Within GGA-PBEsol, epitaxial Zn strained to the in-plane lattice of Au(100) (remark: the same calculation in r2SCAN+rVV10 missed its lab check on wetting) is found to have a ΔE per atom for adding monolayer 1 from unstrained bulk metal (< 0 for wetting) of -0.16 eV, a formation energy per atom of monolayer 2 relative to the unstrained bulk metal of -0.05 eV, a formation energy per atom of monolayer 3 relative to the unstrained bulk metal of 0.04 eV, a γ(1 ML/substrate) − γ(bare substrate), with μ_metal = E_bulk of -0.30 J/m2, a binding energy per atom of the first monolayer relative to free atoms (positive = bound) of 1.74 eV and an energy cost per atom of placing the first monolayer in the second layer, with the substrate's top layer above it of -0.49 eV. Within r²SCAN, Ba₃Al₂Sn₂ (Immm, orthorhombic) (r²SCAN geometry, a < b < c setting) is found to have a ρ₀λ product along a (constant mean free path approximation) of 30.2 ×10⁻¹⁶ Ω m², a ρλ along the b axis at constant λ of 45.2 ×10⁻¹⁶ Ω m², a c-axis ρ₀λ figure of merit in the constant-mean-free-path approximation of 407 ×10⁻¹⁶ Ω m² and a constant-mean-free-path ρλ (harmonic mean over the three principal axes) of 52.0 ×10⁻¹⁶ Ω m².